DFT results

According to DFT (LDA), antipolar orthorhombic (Pbca) HfO2 with Al on 6.25% of the cation sites and compensating vacancies on 1.56% of the O sites, with the dopants filling adjacent cation planes in turn, normal to the polar phase's b axis (stress-free, Hf30Al2O63 cell) (remark: not checked against measurements) has a relative energy (polar Pca2_1 phase = 0) of -7.5 meV per formula unit. According to DFT (LDA), defective monoclinic HfO2 (P21/c) containing non-charge-compensated O vacancies, 4.69% of O sites (stress-free, Hf32O61 cell) (remark: not checked against measurements) has a relative energy (polar Pca2_1 phase = 0) of -39.1 meV per formula unit. At the DFT (r2SCAN) level, orthorhombic HfO2 (Pbcn, nonpolar) doped with 12.5 cation% La and 6.25 anion% F (stress-free, one quasi-random Hf28La4O60F4 cell) (remark: not checked against measurements) shows a relative energy (polar Pca2_1 phase = 0) of 2.9 meV per formula unit. According to HSE06 on r2SCAN+rVV10 geometries, ZrO2:Al,V (9.38 and 9.38 cat%, respectively) in the monoclinic P21/c phase (stress-free, one quasi-random Zr26Al3V3O64 cell) (remark: not checked against measurements; the polar phase is strongly distorted) has a relative energy (polar Pca2_1 phase = 0) of -65.5 meV per formula unit. At the r2SCAN+rVV10 level, monoclinic (P21/c) HfO2 with Gd on 12.5% of the cation sites and Nb on 12.5% of the cation sites (stress-free, one quasi-random Hf24Gd4Nb4O64 cell) (remark: not checked against measurements) shows a relative energy (polar Pca2_1 phase = 0) of -17.0 meV per formula unit. At the r2SCAN+rVV10 level, tetragonal (P42/nmc) ZrO2 with Si on 6.25% of the cation sites (stress-free, one quasi-random Zr30Si2O64 cell) (remark: this method missed its lab check) shows a relative energy (polar Pca2_1 phase = 0) of -41.4 meV per formula unit. At the DFT (LDA) level, antipolar o-Hf0.5Zr0.5O2 (Pbca) with 6.25% Sr cation substitution compensated by 3.12% vacancies on the O sublattice (stress-free, one quasi-random Hf15Zr15Sr2O62 cell) (remark: not checked against measurements) shows a relative energy (polar Pca2_1 phase = 0) of -20.6 meV per formula unit. According to DFT-PBEsol, antipolar orthorhombic (Pbca) ZrO2 with Y on 6.25% of the cation sites, Ge on 3.12% of the cation sites and compensating vacancies on 1.56% of the O sites (stress-free, one quasi-random Zr29Y2GeO63 cell) (remark: not checked against measurements) has a relative energy (polar Pca2_1 phase = 0) of -5.3 meV per formula unit. According to DFT-PBEsol, antipolar o-HfO2 (Pbca) with 12.5% Fe cation substitution compensated by 3.12% vacancies on the O sublattice (stress-free, one quasi-random Hf28Fe4O62 cell) (remark: not checked against measurements; an electronic state is unsure) has a relative energy (polar Pca2_1 phase = 0) of -5.7 meV per formula unit. At the HSE06 on r2SCAN+rVV10 geometries level, m-Hf0.5Zr0.5O2 (space group P21/c) with substitutional Gd at 12.5% and Ge at 6.25% of cation sites plus charge-compensating vacancies at 3.12% of O sites (stress-free, one quasi-random Hf13Zr13Gd4Ge2O62 cell) (remark: not checked against measurements) shows a relative energy (polar Pca2_1 phase = 0) of -31.3 meV per formula unit. At the DFT (r2SCAN) level, W-doped m-Hf0.5Zr0.5O2 (space group P21/c), 6.25% W and 3.12% charge-compensating vacancies on the cation sites (stress-free, one quasi-random Zr15Hf14W2O64 cell) (remark: not checked against measurements) shows a relative energy (polar Pca2_1 phase = 0) of -46.7 meV per formula unit. At the DFT-PBEsol level, tetragonal (P42/nmc) Hf0.5Zr0.5O2 with Sc on 3.12% of the cation sites and Ta on 3.12% of the cation sites (stress-free, one quasi-random Hf15Zr15ScTaO64 cell) (remark: the same calculation in r2SCAN+rVV10 missed its lab check) shows a relative energy (polar Pca2_1 phase = 0) of 51.2 meV per formula unit. According to HSE06 on r2SCAN+rVV10 geometries, ZrO2:Y,Ce (antipolar Pbca, Y = 12.5% of cations, Ce = 6.25% of cations, compensating V_O = 3.12% of O sites) (stress-free, one quasi-random Zr26Y4Ce2O62 cell) (remark: not checked against measurements; the polar phase is strongly distorted; the antipolar phase is strongly distorted) has a relative energy (polar Pca2_1 phase = 0) of 2.4 meV per formula unit. According to HSE06 on r2SCAN+rVV10 geometries, ZrO2 in the tetragonal P42/nmc structure with Sr replacing 6.25% of the cations, charge-balanced by vacancies on 3.12% of the O sites (stress-free, one quasi-random Zr30Sr2O62 cell) (remark: the same calculation in r2SCAN+rVV10 missed its lab check) has a relative energy (polar Pca2_1 phase = 0) of -8.4 meV per formula unit. According to r2SCAN+rVV10, scandium- and fluorine-doped tetragonal ZrO2 (space group P42/nmc) with Sc on 6.25% of the cation sites and F on 3.12% of the anion sites (stress-free, one quasi-random Zr30Sc2O62F2 cell) (remark: this method missed its lab check) has a relative energy (polar Pca2_1 phase = 0) of 33.0 meV per formula unit. According to r2SCAN+rVV10, Hf0.5Zr0.5O2 in the tetragonal P42/nmc structure with B replacing 6.25% of the cations, charge-balanced by vacancies on 1.56% of the O sites (stress-free, one quasi-random Hf15Zr15B2O63 cell) (remark: this method missed its lab check; the tetragonal cell is distorted, and is tetragonal only on average) has a relative energy (polar Pca2_1 phase = 0) of -10.1 meV per formula unit. According to HSE06 on r2SCAN+rVV10 geometries, defective monoclinic Hf0.25Zr0.75O2 (P21/c) containing non-charge-compensated O vacancies, 6.25% of O sites (stress-free, one quasi-random Zr24Hf8O60 cell) (remark: not checked against measurements) has a relative energy (polar Pca2_1 phase = 0) of -51.3 meV per formula unit. According to DFT (r2SCAN), antipolar o-ZrO2 (Pbca) with 3.12% Mn cation substitution compensated by 1.56% vacancies on the O sublattice (stress-free, one quasi-random Zr31MnO63 cell) (remark: not checked against measurements) has a relative energy (polar Pca2_1 phase = 0) of -7.3 meV per formula unit. According to DFT (r2SCAN), antipolar orthorhombic (Pbca) Hf0.5Zr0.5O2 with Sc on 12.5% of the cation sites and Ta on 12.5% of the cation sites (stress-free, one quasi-random Hf12Zr12Sc4Ta4O64 cell) (remark: not checked against measurements) has a relative energy (polar Pca2_1 phase = 0) of -12.7 meV per formula unit. According to DFT (LDA), antipolar orthorhombic (Pbca) HfO2 with Al on 12.5% of the cation sites, Ti on 6.25% of the cation sites and compensating vacancies on 3.12% of the O sites (stress-free, one quasi-random Hf26Al4Ti2O62 cell) (remark: not checked against measurements; the polar phase is strongly distorted) has a relative energy (polar Pca2_1 phase = 0) of 2.7 meV per formula unit. According to DFT-PBEsol, HfO2 in the tetragonal P42/nmc structure with Al replacing 18.8% of the cations, charge-balanced by vacancies on 4.69% of the O sites (stress-free, one quasi-random Hf26Al6O61 cell) (remark: the same calculation in r2SCAN+rVV10 missed its lab check; the polar phase is strongly distorted; the tetragonal cell is distorted, and is tetragonal only on average) has a relative energy (polar Pca2_1 phase = 0) of -73.3 meV per formula unit. According to r2SCAN+rVV10, tetragonal (P42/nmc) ZrO2 with Gd on 12.5% of the cation sites, Ti on 6.25% of the cation sites and compensating vacancies on 3.12% of the O sites (stress-free, one quasi-random Zr26Gd4Ti2O62 cell) (remark: this method missed its lab check; the polar phase is strongly distorted) has a relative energy (polar Pca2_1 phase = 0) of -32.2 meV per formula unit. According to DFT (r2SCAN), Zr-doped t-HfO2 (P42/nmc) at 25% of cation sites, with dopants filling successive neighbouring cation planes perpendicular to the polar-phase c axis (stress-free, Hf24Zr8O64 cell) (remark: the same calculation in r2SCAN+rVV10 missed its lab check) has a relative energy (polar Pca2_1 phase = 0) of 69.7 meV per formula unit. According to DFT (r2SCAN), antipolar orthorhombic Pbca HfO2 with a zirconium cation fraction of 50% (stress-free, one quasi-random Hf16Zr16O64 cell) (remark: not checked against measurements) has a relative energy (polar Pca2_1 phase = 0) of -13.0 meV per formula unit. According to DFT (r2SCAN), Sc-Ta co-doped Pbcn ZrO2 (12.5 cat.% Sc, 12.5 cat.% Ta) (stress-free, one quasi-random Zr24Sc4Ta4O64 cell) (remark: not checked against measurements) has a relative energy (polar Pca2_1 phase = 0) of 28.9 meV per formula unit. At the HSE06 on r2SCAN+rVV10 geometries level, antipolar o-HfO2 (Pbca) with 9.38% Be cation substitution compensated by 4.69% vacancies on the O sublattice (stress-free, one quasi-random Hf29Be3O61 cell) (remark: not checked against measurements; the polar phase is strongly distorted; a more distorted form of the stress-free polar phase is lower) shows a relative energy (polar Pca2_1 phase = 0) of -9.8 meV per formula unit. At the HSE06 on r2SCAN+rVV10 geometries level, antipolar o-HfO2 (Pbca) with 6.25% anion-site N doping compensated by V_O on 3.12% of O sites (stress-free, Hf32O58N4 cell) (remark: not checked against measurements) shows a relative energy (polar Pca2_1 phase = 0) of 2.9 meV per formula unit. At the DFT (r2SCAN) level, orthorhombic Pbca (antipolar) HfO2 doped with Al at a 6.25% cation-site fraction and O-deficient through 1.56% compensating and 1.56% uncompensated O-site vacancies (stress-free, one quasi-random Hf30Al2O62 cell) (remark: not checked against measurements) shows a relative energy (polar Pca2_1 phase = 0) of 16.7 meV per formula unit. At the DFT (r2SCAN) level, Hf0.5Zr0.5O2:Ga (18.8 cat%) in the monoclinic P21/c phase with compensating V_O on 4.69% of sites (stress-free, one quasi-random Hf13Zr13Ga6O61 cell) (remark: not checked against measurements) shows a relative energy (polar Pca2_1 phase = 0) of -77.8 meV per formula unit. At the DFT (LDA) level, Te-doped monoclinic Hf0.5Zr0.5O2 (P21/c) with 3.12% of cation sites substituted (stress-free, one quasi-random Zr16Hf15TeO64 cell) (remark: not checked against measurements) shows a relative energy (polar Pca2_1 phase = 0) of -44.8 meV per formula unit. According to DFT (r2SCAN), HfO2:Gd,F (P21/c monoclinic) with 3.12% cation-site Gd and 1.56% anion-site F (stress-free, one quasi-random Hf31GdO63F cell) (remark: not checked against measurements) has a relative energy (polar Pca2_1 phase = 0) of -56.9 meV per formula unit. According to DFT-PBEsol, Zr-doped monoclinic HfO2 (P21/c, 50% of cation sites) with the dopants successively filling adjacent cation planes perpendicular to the a axis of the polar phase (stress-free, Hf16Zr16O64 cell) (remark: not checked against measurements) has a relative energy (polar Pca2_1 phase = 0) of -56.6 meV per formula unit.